Computed values

Compound	Symmetry	Functional	Result
Co6AlAgCu6	Pm, #6	DFT (PBEsol)	ρ_calc 8.872 g/cm^3; average nearest-neighbor distance ⟨dNN⟩ 2.476 Å; lattice constant a 4.356 Å; cell length b 2.563 Å; c-axis length 14.68 Å; angle β between the conventional lattice vectors a and c 96.54 °
Mn2NbGe	Ama2, #40	DFT (PBEsol)	ρ_calc 8.867 g/cm^3; average nearest-neighbor distance ⟨dNN⟩ 2.380 Å; lattice constant a 4.713 Å; cell length b 6.590 Å; c-axis length 6.642 Å; mean separation ⟨d⟩ between manganese and its 14 closest neighbors 2.726 Å